Computed values

ordered Sb2S0.5Se2.5 (C2/m) by PET-OMAD-S (machine-learned potential) => average volume per atom 27.2 A^3/atom
In2B2NAs3 (Amm2), under 3 GPa by r2SCAN => average volume per atom 17.1 A^3/atom